{"compound": "wurtzite AlN", "space_group": "P63mc", "system": "Sc on Al's site next to Zr on Al's site, charge 0, spin 1/2, about C1 symmetry, nucleus: N with 3 Al at 1.86 to 1.89 Å and 1 Zr at 2.12 Å, 2.12 Å from the atom with the most spin", "method": "r2SCAN on HSE06 geometries", "¹⁴N NQCC [MHz]": -0.94, "atomic spin population (Voronoi partitioning) [electrons]": 0.038}
{"compound": "wurtzite GaN", "space_group": "P6_3mc, #186", "system": "Cd_Ga–Ga_i center, charge +1, spin 1/2, about Cs symmetry, nucleus: N with 3 Ga at 1.90 to 1.92 Å and 1 Cd at 2.21 Å, 2.73 Å from the atom with the most spin, mean of 2 alike", "method": "r2SCAN on HSE06 geometries", "remark": "this charge is never the stable one", "¹⁴N NQCC [MHz]": -0.77, "atomic spin population (Voronoi partitioning) [electrons]": 0.104}
{"compound": "h-BN", "space_group": "P6_3/mmc, #194", "system": "B_N–B_N center, at the measured lattice, charge +1, spin 1/2, about Cs symmetry, nucleus: N with 3 B at 1.40 to 1.42 Å, 2.51 Å from the atom with the most spin", "method": "r2SCAN on HSE06 geometries", "¹⁴N NQCC [MHz]": 1.55, "atomic spin population (Voronoi partitioning) [electrons]": 0.089}
{"compound": "β-N4Si3", "system": "point defect Ir_i, charge -2, spin 1/2, about C3h symmetry, nucleus: N with 3 Si at 1.71 to 1.78 Å, 2.98 Å from the atom with the most spin, mean of 6 alike", "method": "r2SCAN on HSE06 geometries", "remark": "this charge is never the stable one", "¹⁴N NQCC [MHz]": -2.12, "atomic spin population (Voronoi partitioning) [electrons]": 0.038}